DFT results

- Pt$_4$Pd(100) surface in C2/m, d$_{slab}$ = 12.0 Å: PW91 work function 5.41 eV
- NbIrGe in Pnma, (010) surface, 5.9 Å film: PBE work function 4.60 eV
- HfTiGe$_2$Si$_2$(110) surface in F222, d$_{slab}$ = 4.4 Å: LDA work function 4.73 eV
- AgCuAl(11$\bar{2}$0) surface in P3m1, d$_{slab}$ = 5.6 Å: revPBE+D3(BJ) work function 4.06 eV